{"compound": "AlSeCl", "space_group": "Pnnm", "method": "r2SCAN+rVV10", "net moment [μB per atom]": 0.00}
{"compound": "KVTcO₅", "space_group": "P2₁/m", "method": "r2SCAN+U", "density [g/cm³]": 3.92}
{"compound": "VMo₂Re", "space_group": "Immm", "method": "r2SCAN", "shear modulus [GPa]": 139, "Young's modulus [GPa]": 359}
{"compound": "LiBe3AlO5", "space_group": "P63mc", "method": "HSE06", "calculated least direct gap [eV]": 9.13}
{"compound": "Al(OH)F₂", "space_group": "C2", "method": "r2SCAN", "net moment [μB per atom]": 0.00}
{"compound": "Hg₃(AsO₄)I", "space_group": "P2₁/m", "method": "HSE06+D3", "volume [Å³ per atom]": 21.5}
{"compound": "Li₅NBr₂", "space_group": "P4/mmm", "method": "HSE06", "calculated band gap [eV]": 1.23}
{"compound": "Fe(NH₃)(NH₂)Cl", "space_group": "P1", "method": "r2SCAN+rVV10", "energy of formation [eV per atom]": -0.48}
{"compound": "CrPSe₃", "space_group": "C2/m", "method": "PBE", "volume [Å³ per atom]": 25.3}
{"compound": "(As4S4)(NH3)2", "space_group": "C2", "method": "r2SCAN+D4", "net moment [μB per atom]": 0.00}
{"compound": "CePd₆Sb", "space_group": "P6₃/mmc", "method": "r2SCAN", "volume [Å³ per atom]": 17.0}
{"compound": "Pb₂Y₂O₇", "space_group": "Fd-3m", "method": "r2SCAN", "volume [Å³ per atom]": 13.8}